Simulation summary

the gas-phase dissociation PMe2(SiMe3)⁺ → PMe2 + SiMe3⁺ was studied in ωB97M-V//ωB97X-D3(BJ) (remark: not checked against measurements), where its reaction energy for dissociation at 0 K equals 1.89 eV.
Within ωB97M-V//ωB97X-D3(BJ), the gas-phase dissociation BMe2(acac)⁺ → BMe2⁺ + acac (acac: acetylacetonato) (remark: not checked against measurements) is found to have a reaction energy for dissociation at 0 K of 3.52 eV.
the gas-phase dissociation Cu(OH)(iPr-amd)⁻ (rearranged) → Cu(OH)⁻ + iPr-amd (iPr-amd: N,N'-diisopropylacetamidinato) was studied in ωB97M-V//ωB97X-D3(BJ) (remark: not checked against measurements; the double hybrid and the other functionals disagree), where its reaction energy for dissociation at 0 K equals 4.15 eV.
Within ωB97M-V//ωB97X-D3(BJ), the gas-phase dissociation SeH(hmds)⁻ → SeH⁻ + hmds (hmds: bis(trimethylsilyl)amido) (remark: not checked against measurements) is found to have a reaction energy for dissociation at 0 K of 1.26 eV.
the gas-phase dissociation MnCp(CO)2(CNMe)⁻ → MnCp(CO)(CNMe)⁻ + CO (CNMe: methyl isocyanide) was studied in ωB97M-V//ωB97X-D3(BJ) (remark: not checked against measurements; the double hybrid and the other functionals disagree; spin-contaminated; the ion is at best metastable; a dipole-bound anion wouldn't show in this basis), where its reaction energy for dissociation at 0 K equals 0.63 eV.